TiBi<sub>2</sub> (Fddd), (010)-oriented surface, 7.6 Å thick film; LDA; calculated bandgap energy: 0.00 eV